Within DFT (LDA), A15-type V3Ge (remark: doubtful) is found to have a density of states within about 0.4 eV of the Fermi level of 1.159 states/eV per atom.
Nb3VN4 (P-6m2) was studied in DFT (LDA), where its density of states within about 0.4 eV of the Fermi level equals 0.296 states/eV per atom.
Within DFT-r2SCAN, Pb substituting for Sc in ScTiN2 (P4/mmm) (1 in 8) is found to have a density of states within about 0.4 eV of the Fermi level of 0.323 states/eV per atom.
Within DFT-r2SCAN, neutral zirconium on the hafnium site (Zr_{Hf}) (site 2 of 2) in ordered Hf0.75Zr0.25N (P4/mmm) (supercell of 32 atoms) is found to have a density of states within about 0.4 eV of the Fermi level of 0.307 states/eV per atom.
Within DFT-PBEsol, Zr substituting for Nb (site 1 of 3) in TaNbP2 (Cm) (1 in 9) is found to have a density of states within about 0.4 eV of the Fermi level of 0.244 states/eV per atom.
Zr4Ni7Ge6 (Im-3m) was studied in DFT-PBE, where its density of states within about 0.4 eV of the Fermi level equals 0.780 states/eV per atom.
TaSiC2 (R3m) was studied in DFT-r2SCAN, where its density of states within about 0.4 eV of the Fermi level equals 0.315 states/eV per atom.
Within DFT-PBEsol, a zirconium substitutional on titanium (Zr_{Ti}) in TiW2 (P-3m1) (substitution level 1/9) is found to have a density of states within about 0.4 eV of the Fermi level of 0.905 states/eV per atom.
Within DFT-r2SCAN, Hf2TiCN2 (P3m1) is found to have a density of states within about 0.4 eV of the Fermi level of 0.273 states/eV per atom.
A neutral vacant selenium site (Va_{Se}) (next to 3 Ta) in TaWSe4 (P-6m2) (supercell of 24 atoms) was studied in r2SCAN+rVV10 (remark: doubtful), where its density of states within about 0.4 eV of the Fermi level equals 0.320 states/eV per atom.
Within RPBE, TiNb2MoN4 (P3m1) is found to have a density of states within about 0.4 eV of the Fermi level of 0.408 states/eV per atom.
A neutral Te vacancy in Li3TlTe3 (Pm-3m) (28-atom cell) was studied in DFT (LDA) (remark: doubtful), where its density of states within about 0.4 eV of the Fermi level equals 0.214 states/eV per atom.
A platinum substitutional on gold (Pt_{Au}) in AuCu3 (P-6m2) (25% Pt doping) was studied in DFT-PBEsol (remark: doubtful), where its density of states within about 0.4 eV of the Fermi level equals 0.330 states/eV per atom.
Within DFT-PBE, a neutral vacant silicon site (Va_{Si}) (site 1 of 2) in NbTi3Si4 (Pmmm) (biaxial ε_∥ = +1%, (001) plane in the ordered lattice's basis, cell size 32 atoms) is found to have a density of states within about 0.4 eV of the Fermi level of 0.666 states/eV per atom.
Within DFT-r2SCAN, neutral interstitial gallium (Ga_{i}) in ordered GaAs0.5Sb0.5 (P3m1) (supercell of 36 atoms) is found to have a density of states within about 0.4 eV of the Fermi level of 0.180 states/eV per atom.
ordered TiS0.5Se0.75Te0.75 (P3m1) was studied in DFT-r2SCAN, where its density of states within about 0.4 eV of the Fermi level equals 0.540 states/eV per atom.
Ge4SiC (P3m1) was studied in DFT-PBEsol, where its density of states within about 0.4 eV of the Fermi level equals 0.123 states/eV per atom.
Sn2Pb3Ge5 (C2) was studied in WC, where its density of states within about 0.4 eV of the Fermi level equals 0.130 states/eV per atom.
A neutral P vacancy in Nb2CP (P63/mmc) (32-atom cell) was studied in optB88-vdW, where its density of states within about 0.4 eV of the Fermi level equals 0.384 states/eV per atom.
PdNi3Ge2Si2 (Pm) was studied in DFT (LDA), where its density of states within about 0.4 eV of the Fermi level equals 0.320 states/eV per atom.
Within DFT-PBEsol, Pd6SiGe2 (P-6) is found to have a density of states within about 0.4 eV of the Fermi level of 0.226 states/eV per atom, a shear modulus (Hill average) of 44.82 GPa, a Young's modulus (Hill average) of 124.1 GPa, a highest zone-centre vibration of the computed cell of 324.6 cm⁻¹ and an energy of mixing from Pd2Si and Pd2Ge in the P-62m structure of 6.002 meV/atom.
Within DFT-PBEsol, YbC6 (P63/mmc) (remark: doubtful) is found to have a density of states within about 0.4 eV of the Fermi level of 0.335 states/eV per atom.
Ni substituting for Li in Li2FeCoP2 (P-4m2) (1 in 8) was studied in DFT (LDA), where its density of states within about 0.4 eV of the Fermi level equals 0.313 states/eV per atom.
hexagonal close-packed Ru was studied in DFT-r2SCAN, where its density of states within about 0.4 eV of the Fermi level equals 0.781 states/eV per atom.
B1 HgTe was studied in DFT-PBEsol, where its density of states within about 0.4 eV of the Fermi level equals 0.502 states/eV per atom.
ThCr4Al8 (I4/mmm) was studied in DFT-r2SCAN, where its density of states within about 0.4 eV of the Fermi level equals 0.562 states/eV per atom, its spin polarisation near the Fermi level equals -13.21 % and its largest spin moment on one atom equals 1.143 μB.
A silver substitutional on ruthenium (Ag_{Ru}) in TiRu2Al (P4/mmm) (25% Ag doping) was studied in PW91, where its density of states within about 0.4 eV of the Fermi level equals 0.376 states/eV per atom.
Sr2Fe4P3Br3 (Amm2) was studied in DFT (LDA), where its density of states within about 0.4 eV of the Fermi level equals 0.727 states/eV per atom, its spin polarisation near the Fermi level equals -25.70 % and its largest spin moment on one atom equals 2.075 μB.
A scandium substitutional on molybdenum (Sc_{Mo}) (site 1 of 2) in WMo2ReS8 (Pmm2) (substitution level 1/4) was studied in r2SCAN+D3(BJ) (remark: doubtful), where its density of states within about 0.4 eV of the Fermi level equals 0.136 states/eV per atom.
Within DFT-PBEsol, a (100) slab of VO2(B) (C2/m) (5.7 Å thick) is found to have a density of states within about 0.4 eV of the Fermi level of 0.327 states/eV per atom, a spin polarisation near the Fermi level of 95.11 % and a largest spin moment on one atom of 1.038 μB.
A neutral Si-on-C antisite (site 4 of 5) in Si6C5Ge (P1) (24-atom cell) was studied in DFT-PBEsol, where its density of states within about 0.4 eV of the Fermi level equals 0.104 states/eV per atom.
Within DFT-PBEsol, CdCuSb (F-43m) (remark: doubtful: the k-mesh, or the interpolation on it, may be too coarse) is found to have a density of states within about 0.4 eV of the Fermi level of 0.272 states/eV per atom.